Simulation summary

Q: What does r2SCAN meta-GGA give for AgBa2Ir3 (R-3m)?
A: The net magnetic moment μ is 0.00 Bohr magnetons per atom.

Q: What does HSE06+D3 give for r-BN?
A: The net magnetic moment μ is 0.00 Bohr magnetons per atom.

Task: estimate the r2SCAN+rVV10 result for vacancy-ordered double perovskite Cl6Rb2Te.
Answer: net magnetic moment μ 0.00 Bohr magnetons per atom

Q: What does r2SCAN meta-GGA give for Ba4Al2Hf2O11 (Cm)?
A: The net magnetic moment μ is 0.00 Bohr magnetons per atom.

Task: estimate the r2SCAN meta-GGA result for SrSiN2 (P21/c).
Answer: net magnetic moment μ 0.00 Bohr magnetons per atom

Task: estimate the r2SCAN meta-GGA result for Ca3H2O4 (R-3m).
Answer: net magnetic moment μ 0.00 Bohr magnetons per atom

Q: What does r2SCAN meta-GGA give for AlLiN4Si2 (I-42m)?
A: The net magnetic moment μ is 0.00 Bohr magnetons per atom.

Q: What does r2SCAN meta-GGA give for GdGePt (Pnma)?
A: The net magnetic moment μ is 0.00 Bohr magnetons per atom.